| Formula | Symmetry | Case | experimental value | Functional | Remark | Net moment [μB per atom] |
|---|---|---|---|---|---|---|
| VZrHf2 | Imm2 | +0.5% biaxial strain parallel to (001) | - | PBEsol | - | 0.47 |
| H2PbNi2As2O10 | C2/m | constrained to the H2PbRu2As2O10 lattice | - | LDA | - | 0.11 |
| AlAg2Co | P3m1 | spin-polarized, FM | - | r²SCAN | - | 0.37 |
| CrI3 (chromic iodide) | - | ultrathin sheet | - | SCAN | - | 0.75 |
| Co6AlTa | P-6m2 | - | - | WC | - | 0.67 |
| GeFe2O4 | Fd-3m | under an applied pressure of 3 GPa | - | revPBE | - | 1.14 |
| V4Pd2O9F2 | C2/m | - | - | r²SCAN | - | 0.17 |
| NiCo2Fe3 | P4/mmm | - | - | LDA | - | 2.02 |
| NiCo5Ti4 | P4/mmm | - | - | PBE | - | 0.09 |
| VTaO4 | Cmmm | +1% biaxial strain in the (100) plane | - | PW91 | - | 0.33 |
| MnTe (manganese monotelluride) | P63/mmc | +3.6% biaxial strain parallel to (0001) | - | PBEsol | - | 0.00 |
| Gd3AlC | Pm-3m | -0.5% biaxial strain in the (001) plane | - | LDA | - | 4.25 |
| Ni3Sc | Pm-3m | constrained to the ScPt3 lattice | - | PBEsol | - | 0.13 |
| CoFe | Cmme | - | CoFe (CuZn type, Pm-3m): saturation moment per atom 2.35 μB (0 K, ordered state) | LAK | - | 2.35 |
| MnCr2SbO6 | R3 | - | - | PBE+U | - | 1.00 |
| Ni2RuFe2 | I4mm | - | - | PBEsol | doubtful | 1.06 |
| NiTlMg3O6 | R-3c | - | - | PBE+U | - | 0.09 |
| MnS2 (manganese disulphide) | Pnma | +1.6% equibiaxial strain in (001), other strain components zero | - | PBEsol | - | 0.00 |
| Gd2S2Te | I4/mmm | under an applied pressure of 2 GPa | - | PBEsol | - | 2.80 |
| CoSrSeO2 | P4/mmm | constrained to the SrCoSO2 lattice | - | PBE | - | 0.00 |
| FeVO4 (iron orthovanadate) | Cmcm | [001], [010] shear strain component = +0.75% | - | r²SCAN | not the ground state | 0.83 |
| FeTiLa2O6 | Fm-3m | - | - | LAK | - | 0.40 |
| NiPdPtCo | Cmmm | - | - | PBE | - | 0.81 |
| RuZrSr2O6 | I4/m | +0.5% axial strain in the [100] direction | - | LDA | - | 0.20 |